DFT results

Within r2SCAN+rVV10, IrPS (space group P213) is found to have a formation enthalpy of -0.89 eV per atom.